MnPd6As [P4/mmm] by r2SCAN → magnitude of C_Q(As) 4.92 MHz, maximum arsenic nuclear quadrupole resonance (NQR) frequency 2.46 MHz
monoclinic BaZnGaF7 [P21/c, no. 14] by r2SCAN → magnitude of C_Q(Zn) 5.48 MHz, maximum zinc nuclear quadrupole resonance (NQR) frequency 1.50 MHz, principal component of the electric field gradient at the gallium site 2.17 ×10²¹ V/m², asymmetry parameter of the electric field gradient at Ga 0.58, magnitude of C_Q(Ga) 8.99 MHz, maximum gallium nuclear quadrupole resonance (NQR) frequency 4.74 MHz
C12H26Cl4N2O2Pt [P-1] by r²SCAN+rVV10 → magnitude of C_Q(O) 9.73 MHz, maximum oxygen nuclear quadrupole resonance (NQR) frequency 2.83 MHz
orthorhombic LaZr2F11 [Ibam, no. 72] by r2SCAN → magnitude of C_Q(Zr) 27.3 MHz, maximum zirconium nuclear quadrupole resonance (NQR) frequency 7.99 MHz
tetragonal Ti3Co2In [P4/mmm, no. 123] by r2SCAN → magnitude of C_Q(In) 170 MHz, maximum indium nuclear quadrupole resonance (NQR) frequency 28.4 MHz
tetragonal NiPd2Zn [I4/mmm, no. 139] by r2SCAN → magnitude of C_Q(Pd) 56.9 MHz, maximum palladium nuclear quadrupole resonance (NQR) frequency 17.1 MHz, principal component of the electric field gradient at the zinc site -0.97 ×10²¹ V/m², asymmetry parameter of the electric field gradient at Zn 0.00, magnitude of C_Q(Zn) 2.87 MHz, maximum zinc nuclear quadrupole resonance (NQR) frequency 0.860 MHz
C14H17NO3S [P21] by r²SCAN+rVV10 → magnitude of C_Q(S) 2.63 MHz, maximum sulfur nuclear quadrupole resonance (NQR) frequency 1.37 MHz
rhombohedral BaMgIn2 [R-3m, no. 166] by r2SCAN → magnitude of C_Q(Mg) 7.83 MHz, maximum magnesium nuclear quadrupole resonance (NQR) frequency 2.35 MHz, principal component of the electric field gradient at the indium site 1.12 ×10²¹ V/m², asymmetry parameter of the electric field gradient at In 0.00, magnitude of C_Q(In) 21.0 MHz, maximum indium nuclear quadrupole resonance (NQR) frequency 3.49 MHz
K2Cu3ZrF12 [C2] by r²SCAN+U → magnitude of C_Q(Zr) 7.44 MHz, maximum zirconium nuclear quadrupole resonance (NQR) frequency 2.01 MHz
tetragonal La2Rh4ZnSi3 [P-4m2, no. 115] by r2SCAN → magnitude of C_Q(Zn) 6.47 MHz, maximum zinc nuclear quadrupole resonance (NQR) frequency 1.94 MHz
tetragonal Ni14GaAs [P4/mmm, no. 123] by r2SCAN → magnitude of C_Q(As) 7.13 MHz, maximum arsenic nuclear quadrupole resonance (NQR) frequency 3.57 MHz
tetragonal LaCuTe2 [P-421m, no. 113] by r²SCAN+rVV10 → magnitude of C_Q(La) 32.6 MHz, maximum lanthanum nuclear quadrupole resonance (NQR) frequency 6.52 MHz, principal component of the electric field gradient at the tellurium site 19.9 ×10²¹ V/m², asymmetry parameter of the electric field gradient at Te 0.63